We ran r2SCAN on r2SCAN+rVV10 geometries on a C atom (bonded to 2 H and C, and to Cu of the surface; one of 2 alike) of intact adsorbed C2H4 on pristine copper (111) substrate (coverage 1.14 per nm²) and found that its Q_Bader of C (ground state) is -0.19 e, its net Bader charge of the core-ionized carbon atom, core-hole charge included is -1.26 e and its Bader electron gain ΔN of the adsorbate in response to core ionization (overestimates the transferred charge) is 0.81.
We ran r2SCAN meta-GGA on B on Si's site next to B on Si's site in 4H-SiC [P63mc] (4H polytype, charge 0, on the Si site with 4 C at 1.89 to 1.90 Å) and found that its Q_C (Bader, single atom at r = 1.5 Å from the defect centre) is -1.91 e, its 2-atom average of the C net atomic charge (Bader) at 2.1 Å from the defect center is -2.60 e, its 2-atom average of the C net atomic charge (Bader) at 2.4 Å from the defect center is -2.58 e, its Q_Si (Bader, single atom at r = 2.4 Å from the defect centre) is 2.69 e, its Q_Si (Bader, single atom at r = 2.5 Å from the defect centre) is 2.69 e and its Q_C (Bader, single atom at r = 3.0 Å from the defect centre) is -2.59 e.